{"formula": "the reaction MoO* → Mo* + O* on Si-terminated hexagonal MoSi2(10-11)", "xc": "RPBE//rev-vdW-DF2", "remark": "this method puts whole depositions too far uphill", "reaction energy for separately adsorbed reactants and products [eV]": 0.25}
{"formula": "Mo(110) + 3.6 Cl nm⁻² (terrace)", "case": "etch step *MoCl4 + *Cl → MoCl5(g) (the Mo is an adatom, and takes Cl from the terrace), 1.12 nm² cell", "xc": "r2SCAN+rVV10", "remark": "not checked against measurements; the open-shell product is less sure", "energy of reaction with the products at infinite separation [eV]": 7.88}
{"formula": "H-transfer step from adsorbed SiHI3 to the Cu(111) surface, SiHI3* → SiI3* + H*", "xc": "RPBE//rev-vdW-DF2", "remark": "not checked against measurements", "reaction energy for separately adsorbed reactants and products [eV]": -0.99}
{"formula": "otherwise clean 2×1-reconstructed Ge(001) under an in-plane strain of +1.5%", "case": "reaction SiH2* → SiH* + H* (decomposition of an adsorbed fragment; the group's H moves to a surface Ge atom that is two bonds from its site) bridging the two atoms of one dimer (Ge and Ge), 2.64 nm² cell", "xc": "RPBE//r2SCAN+rVV10", "remark": "not checked against measurements", "ΔE_rxn [eV]": 0.32}
{"formula": "splitting of chemisorbed Ru(CH2CHCH2) into a ruthenium adatom and adsorbed CH2CHCH2 on Ru(0001)", "xc": "r2SCAN+rVV10//rev-vdW-DF2", "remark": "this method puts whole depositions too far uphill", "reaction energy for separately adsorbed reactants and products [eV]": -0.15}
{"formula": "Cl-transfer step from adsorbed ZnCl2 to the Co(0001) surface, ZnCl2* → ZnCl* + Cl*", "xc": "rev-vdW-DF2", "remark": "this method puts whole depositions too far uphill", "reaction energy for separately adsorbed reactants and products [eV]": -0.66}
{"formula": "CH3NH2(ads) → CH3NH(ads) + H(ads) on NiSi(010) (Ni/Si termination, b < a < c)", "xc": "r2SCAN+rVV10//rev-vdW-DF2", "remark": "not checked against measurements", "reaction energy for separately adsorbed reactants and products [eV]": -0.35}
{"formula": "reaction SiHBr2* → SiBr2* + H* on Si-terminated ZrSi2(021) (axes c < a < b)", "xc": "r2SCAN+rVV10//rev-vdW-DF2", "remark": "not checked against measurements", "reaction energy for separately adsorbed reactants and products [eV]": -0.49}
{"formula": "the reaction Rh(CH2CHCHCH2)(Cp)* + O* → Rh(CH2CHCCH2)(Cp)* + OH* on Rh(211)", "xc": "rev-vdW-DF2", "remark": "this method puts whole depositions too far uphill", "reaction energy for separately adsorbed reactants and products [eV]": -0.88}
{"formula": "(2×1) Si(100) with H on every dimer atom, one each", "case": "etch step H(g) → H (on its neighbour Si), with the surface's Si-Si parted (the first reaction of H• near the Ge-Si back bond of (*Si)2(*SiH)GeH; Ge in place of the reacting Si atom), 1.18 nm² cell", "xc": "r2SCAN+rVV10", "remark": "not checked against measurements", "reaction energy relative to the separated reactants [eV]": -1.03}
{"formula": "dissociation of adsorbed COH into adsorbed CO and H on the N/Ti-terminated TiN(100) surface", "xc": "RPBE//rev-vdW-DF2", "remark": "not checked against measurements", "reaction energy for separately adsorbed reactants and products [eV]": -1.05}
{"formula": "the reaction Mo(NH2)I2* + H* → Mo(NH2)I* + HI* on Mo/N-terminated β-Mo2N(001)", "xc": "r2SCAN+rVV10//rev-vdW-DF2", "remark": "this method puts whole depositions too far uphill; the program warned about an electronic state", "reaction energy for separately adsorbed reactants and products [eV]": 2.11}